DFT (r2SCAN) run on orthorhombic NaK2PO4 [Pnma, #62] finished: modulus of rigidity (G) = 21 GPa, Young's modulus of elasticity = 54 GPa